DFT results

formula	symmetry	method	result
monoclinic As1 Li1 S3 Sr1	P21/c	r2SCAN	calculated bandgap 2.1 eV
tetragonal Ru1 Y2 Zn1	P4/mmm	r2SCAN	Drude plasma frequency 5.18 eV; √⟨v_F²⟩ 5.80 ×10⁵ m/s; figure of merit ρ0λ 11.1 ×10⁻¹⁶ Ω m²; minimum plasma frequency 5.15 eV; max. plasma freq. 5.24 eV; resistivity scaling figure of merit ρλ for the best axis 10.8 ×10⁻¹⁶ Ω m²